First-principles data

* Ba5Sr2Ca5 (space group C2/m, no. 12): r²SCAN states at the Fermi level 0.93 per eV per atom